* α-cristobalite SiO2(101) with 4.9 single silanols per nm², band of the La-O stretch of O bonded to Hf and La (mixed with the skeletal bend at Hf bonded to three N and O; 2 modes per cell) at the reacting site after the step La-O-H* + Hf(NMe2)4 → La-O-Hf(NMe2)3* + HNMe2 (earlier: LaCp3 binds at O-H and loses Cp as CpH, then H2O replaces the grafted group's Cp with OH, releasing CpH (twice)), 1.6 nm² cell: r2SCAN+rVV10 (remark: such values missed their lab check in r2SCAN+rVV10; other bonds also changed, which the equation doesn't show; the product may have lower forms; less sure, as it couples to atoms that were held) ν̃_harm of the band's lowest-wavenumber component 431 1/cm, harmonic wavenumber of the highest mode in the band 437 1/cm
* Si(100)-(2×1) surface made up of H–Si–Si–NH2 dimers with all NH2 groups on one side of the row, band of the wag of NH2 bonded to Si (4 modes per cell) at the reacting site before the step N-H* + HfCl4 → N-HfCl3* + HCl, cell area 1.2 nm²: r2SCAN+rVV10 ν̃_harm of the band's lowest-wavenumber component 532 1/cm, harmonic wavenumber of the highest mode in the band 550 1/cm
* β-Si3N4(0001) with 6.0 NH2 and 6.0 NH per nm², band of the symmetric N-H stretch of NH2 bonded to Hf (3 modes per cell) at the reacting site before the step N-H* + N-Hf(NH2)3* → (N)2Hf(NH2)2* + NH3 (earlier: HfCl4 binds at N-H and loses Cl as HCl, then NH3 replaces the grafted group's Cl with NH2, releasing HCl (three times)), 1.5 nm² cell: r2SCAN+rVV10 (remark: such values missed their lab check in r2SCAN+rVV10) ν̃_harm of the band's lowest-wavenumber component 3467 1/cm, harmonic wavenumber of the highest mode in the band 3486 1/cm
* bare Mo(110), band of the antisymmetric stretch of H bonded to Mo and Si (mixed with the symmetric stretch of H bonded to Mo and Si; 2 modes per cell) at the reacting site before the step Cl* + SiH3* → SiH3Cl (earlier: SiH3Cl dissociates at its bond to Cl), 1.1 nm² cell: r2SCAN+rVV10 (remark: such values missed their lab check in r2SCAN+rVV10) ν̃_harm of the band's lowest-wavenumber component 1045 1/cm, harmonic wavenumber of the highest mode in the band 1066 1/cm